Computed values

PBEsol+SOC gives Ba3Hf2MnO9 [P-3m1, #164] a largest atomic spin magnetic moment of 2.666 μB and a maximum absolute local orbital moment of 0.029 μB.

mBEEF predicts that the (010) Cs4RhO4 surface [C2/m, #12] (13.2 Å thick) has a largest atomic spin magnetic moment of 1.613 μB.